Computed values

formula & space group & functional & total magnetic moment per atom [μ_B/atom] \\
\hline
Co3NbO6 & R3 & r2SCAN+rVV10 & 0.00 \\